At the DFT (r2SCAN) level, Pd5AlTe (P4/mmm) shows a nearest-neighbour bond length d(Pd–Te) of 2.70 Å, a nearest-neighbour bond length d(Pd–Al) of 2.71 Å and a minimum Pd–Pd interatomic distance of 2.71 Å.

According to DFT (r2SCAN), Y2AgSi2 (P4/mbm) has an atomic volume of 20.9 Å^3/atom.

According to r2SCAN+rVV10, C12H10HgSe2 (P21/c) has a hole effective mass along the c axis of 1.1 mₑ, a b-axis hole effective mass of 1.4 mₑ and an effective mass of holes normal to the (100) plane of 26 mₑ.

According to DFT (r2SCAN), Ni6Ge2P (P-62m) has a width of the energy range where the principal components of Re ε differ in sign of 0.00 eV and an average interband ε₂ between 800 and 2500 nm of 28.

According to r2SCAN+U, Sr2FeGaO5 (Cmc21) has a bandgap pressure coefficient αP of -1.9 meV/GPa, a theoretical derivative of the band gap with respect to ln V of 0.20 eV, a theoretical direct-gap volume deformation potential aV of 0.20 eV, a logarithmic volume derivative of the magnetic moment of 0.04 and a B of 101 GPa.

At the DFT (r2SCAN) level, Mn2NbGa (P4/mmm) shows a plasma energy ħω_p of 4.25 eV, a square root of the mean-square Fermi velocity of 4.13 ×10⁵ m/s, a bulk resistivity × electron mean free path of 11.8 ×10⁻¹⁶ Ω m², a smallest principal plasma frequency of 3.71 eV, a largest principal plasma frequency of 5.17 eV and a ρλ along the most favorable axis of 8.64 ×10⁻¹⁶ Ω m².

At the hybrid DFT (HSE06) level, AgAl2O2(AsO4) (C2/c) shows a theoretical bandgap energy of 3.98 eV.

At the r2SCAN+rVV10 level, 57Fe Mössbauer spectroscopy of C18H10FeN6Pd (Pnnm) shows a δ(Fe) relative to α-Fe of 0.27 mm/s, an iron quadrupole splitting Δ of -0.42 mm/s, a zz component of the Fe electric-field-gradient tensor in its principal axis system of -2.30 ×10²¹ V/m² and an iron electric field gradient (EFG) asymmetry parameter of 0.80.

At the DFT (r2SCAN) level, BaCaPtSi3 (Fmmm) shows an average interband ε₂ between 800 and 2500 nm of 19.

According to r2SCAN+rVV10, Sr4Bi2S (Cmce) has a theoretical bandgap energy of 0.98 eV.

At the DFT (r2SCAN) level, NaRa4CuO4(CO3)2 (I-42m) shows a formation energy relative to the convex hull of 0.0 meV/atom, an atomization energy per atom of 5.25 eV per atom, a crystallographic density Dx of 6.99 g/cm3 and a spin-orbit-corrected formation energy per atom of -2.218 eV per atom.

According to DFT (r2SCAN), FeRh5In4 (P4/mmm) has an In 5p PDOS per atom integrated over occupied states of 2.0 and an indium 5p band centre (filled states only, Fermi level at zero) of -4.20 eV.

According to DFT (r2SCAN), YMgZr2 (P4mm) has an optical absorption per unit volume of a small spherical particle in water between 400 and 700 nm of 18 μm²/μm³ and an optical absorption per unit volume of a small spherical particle in water between 700 and 1350 nm of 4.6 μm²/μm³.

According to DFT (r2SCAN), CaTa2N4 (Cmcm) has an energy offset between the first and second valence bands of 0.35 eV.

At the DFT (r2SCAN) level, Sc6Sn2O (P-3m1) shows a plasma energy ħω_p of 2.34 eV, a square root of the mean-square Fermi velocity of 2.80 ×10⁵ m/s, a bulk resistivity × electron mean free path of 27.3 ×10⁻¹⁶ Ω m², a smallest principal plasma frequency of 1.93 eV, a largest principal plasma frequency of 2.52 eV and a ρλ along the most favorable axis of 24.6 ×10⁻¹⁶ Ω m².

At the DFT (r2SCAN) level, Ni2Pt2GeSi (P4mm) shows an electronic density of states N(EF) with SO coupling of 0.12 per eV per atom.

According to DFT (r2SCAN), Sc5InGe2 (I4/mcm) has a worst-axis ρ0λ of 50.1 ×10⁻¹⁶ Ω m².

At the hybrid DFT (HSE06) level, NaLiHg2F6 (R-3) shows a theoretical min. direct gap of 3.96 eV, a theoretical fundamental gap including spin–orbit effects of 3.77 eV and a theoretical spin-orbit-corrected direct band-gap energy of 3.77 eV.

At the DFT (r2SCAN) level, NbPd2Cu2 (C2/m) shows an ε″ (interband, 0.5 eV) of 21, an ε″ (interband, 0.75 eV) of 29, an ε″ (interband, 1 eV) of 41, an ε″ (interband, 1.25 eV) of 39, an ε″ (interband, 1.5 eV) of 35 and an ε″ (interband, 2 eV) of 26.

At the DFT (r2SCAN) level, Tl2CuPdCl6 (I4/mmm) shows a μ_0M_s of 0.029 T and a Fermi-level spin polarization of -17 %.

At the DFT (r2SCAN) level, Ag5In2F12 (C2/m) shows a bandgap pressure coefficient αP of -95.2 meV/GPa, a theoretical derivative of the band gap with respect to ln V of 2.21 eV, a theoretical direct-gap volume deformation potential aV of 1.89 eV and a B of 23.2 GPa.

At the DFT (r2SCAN) level, La6FeGe2 (P-62m) shows a zz component of the Fe electric-field-gradient tensor in its principal axis system of -5.43 ×10²¹ V/m², an iron electric field gradient (EFG) asymmetry parameter of 0.15, a zz component of the Ge electric-field-gradient tensor in its principal axis system of 0.20 ×10²¹ V/m², a germanium electric field gradient (EFG) asymmetry parameter of 0.91, an absolute value of eQV_zz/h at the germanium nucleus of 0.943 MHz and a highest Ge NQR frequency of 0.146 MHz.

At the DFT (r2SCAN) level, NaNiNpS3 (Cmcm) shows a magnetic moment per atom of 0.33 μB/atom.

According to DFT (r2SCAN), Mg3IrSi3 (C2/m) has an ε″ (interband, 3 eV) of 18 and an ε″ (interband, 5 eV) of 8.4.